Simulation summary

[PET-OMat-S (machine-learned potential)] beta-Ga2Se3 [Cc], +4.5% biaxial strain in the (010) plane, other dimensions held: energy relative to the unstrained structure = 22.89 meV per atom, direction-averaged in-plane stress σip (positive for tension) = 2.743 GPa